First-principles data

Compound	Symmetry	System	Theory	Remark	Cleaving energy [J/m2]
InSe	R3m	sheet, 1 layer	PET-MAD-S 1.6+D3(BJ) (machine-learned potential)	-	0.30
WSeTe	P3̄m1, trigonal	two-dimensional structure, 4 ML	rev-vdW-DF2	-	0.39
Sb₂Ge₃O₉	P6₃/m, hexagonal	two-dimensional structure, 1 monolayer	r²SCAN+D3(BJ)	-	0.68
MoReS₄	Cm, monoclinic	two-dimensional structure, 2 ML	PBE+D3(BJ)	-	0.59
Ge₂TeSe	Pmc2₁, orthorhombic	two-dimensional structure, 2 ML	rev-vdW-DF2	doubtful: the cells may differ in a second way, such as a distortion that only some of them made, so their differences needn't come from the stated change	0.44
Bi₂Sb₂Se₃TeS₂	Pm, monoclinic	two-dimensional structure, 1 monolayer	PBE+D3(BJ)	-	0.40
SnPtS₄	P2/m, monoclinic	two-dimensional structure, 3 ML	PET-OMat-S+D3(BJ) (machine-learned potential)	-	0.45
PbZrS₂F₂	P4mm, tetragonal	two-dimensional structure, 1 monolayer	DFT (LDA)	-	0.56
SnGeS2Se2	Pm	sheet, 2 layers	PBE+D3(BJ)	-	0.37
alpha-magnesium dichloride	R3̄m, rhombohedral	two-dimensional structure, 1 monolayer	PBE+D3(BJ)	-	0.19
Sn₂S₃Se	Pm, monoclinic	two-dimensional structure, 2 ML	DFT (LDA)	doubtful: it includes the strain energy of another functional's geometry	0.18
Hf₂ZrS₄Se₂	C2/m, monoclinic	two-dimensional structure, 1 monolayer	r²SCAN+D3(BJ)	-	0.33